DFT results

zincblende GaAs in F-43m, no. 216, Se(As)-Va(Ga), charge -1, spin 1/2, about Cs symmetry, nucleus: As with 4 Ga at 2.45 to 2.47 Å, 4.16 Å from the atom with the most spin, mean of 2 alike by PBEsol on HSE06 geometries (remark: probably depends on the cell's size; the isotropic part lacks core polarization; in a test radical the isotropic part was over 25% off the all-electron value) → isotropic ⁷⁵As hyperfine coupling a 6.95 MHz, axial ⁷⁵As hyperfine coupling b (A∥ = a + 2b) 8.42 MHz